Formula  Symmetry  Case  Functional  Remark  Result
SnGaKSeS3  No. 1  -  SevenNet-l3i5 (machine-learned potential)  -  lowest zone-centre optic mode frequency (negative when imaginary) 51.75 cm⁻¹
YLiS2  No. 164  -  TASK  -  hole effective mass (harmonic mean over directions) 0.625 m0
AlNiRuNb  No. 119  -  PET-OMat-S (machine-learned potential)  -  formation energy -0.43 eV per atom
Hg2SiSe4  No. 82  -  GGA-PBEsol  -  bulk modulus B 35 GPa
BaSr3S4  P4/mmm  -  r²SCAN  -  formation energy -2.46 eV per atom
Ge2SSe3  No. 8  -  rev-vdW-DF2  -  average volume per atom 28.8 Å^3/atom
Ga2MgSe2Te2  No. 5  (100) plane strained biaxially by +2%  r²SCAN  without LO-TO splitting  highest-frequency Γ mode without LO–TO splitting 260 cm⁻¹
δ-Pd2Al3  P-3m1  -  WC  -  density of states within about 0.2 eV of the Fermi energy 0.233 states/eV per atom
Pb2HgMgP4  No. 82  -  HISS+SOC  -  average volume per atom 25.8 Å^3/atom
AuSbO4  I-4  -  PBEsol on HSE06 bands + SOC  -  mean mobility of electrons over crystal directions at 300 K 67.88 cm² V⁻¹ s⁻¹; 300 K electron mobility parallel to the basal plane 77.80 cm² V⁻¹ s⁻¹; electron mobility along the c axis at 300 K 48.04 cm² V⁻¹ s⁻¹
Ga3RuMg2  No. 166  -  HSE  -  density of states within about 0.2 eV of the Fermi energy 0.277 states/eV per atom
rock salt SrSe  No. 225  (001) plane strained biaxially by -3.6%  PBEsol on HSE06 bands + SOC  -  mean mobility of electrons over crystal directions at 300 K 59.65 cm² V⁻¹ s⁻¹; average electron mobility μ_e parallel to the strain plane at 300 K 60.16 cm² V⁻¹ s⁻¹; μ_n (300 K, normal to strain plane) 58.63 cm² V⁻¹ s⁻¹; p-type carrier mobility at 300 K (orientational average) 34.76 cm² V⁻¹ s⁻¹; average μ_h in the strain plane at 300 K 43.14 cm² V⁻¹ s⁻¹; component of the hole mobility tensor normal to the strained plane at 300 K 18.01 cm² V⁻¹ s⁻¹